full-Heusler Fe₂NbAl (331) surface, spin-unpolarized by DFT-r2SCAN => γ_surf 3.34 J/m^2
In₁₂P₁₀S₃ (310) surface [Cmc2₁, #36] by r2SCAN+rVV10 => γ_surf 0.69 J/m^2